Simulation summary

| Formula | System | Method | Remark | Result |
|---|---|---|---|---|
| amorphous InGaO_x (In/Ga = 1/5) | Ga atom (bonded to 4 O; 3.39 Å from the defect) at an O vacancy holding two H (charge 0; as two H on metals; the missing O was bonded to 3 Ga; nearest metals Ga at 1.9 Å, Ga at 2.0 Å, Ga at 2.1 Å, Ga at 3.7 Å and Ga at 3.9 Å) | LAK on r²SCAN geometries | such values missed their lab check; a learned potential made the glass | quadrupole coupling C_Q of ⁷¹Ga 19.6 MHz |
| amorphous InGaZnO₄ surface model (OH coverage = 6.9 nm⁻²) | band of the O-H stretch of hydrogen-bonded OH bonded to two Zn (one mode per cell) at the reacting site after the step O-H* + AlMe3 → O-AlMe2* + CH4, slab model with a cell area of 1.2 nm² | rev-vdW-DF2 | such values missed their lab check in r2SCAN+rVV10; one small patch, and a learned potential made the glass; the product may have lower forms | harmonic wavenumber 3361 cm-1 |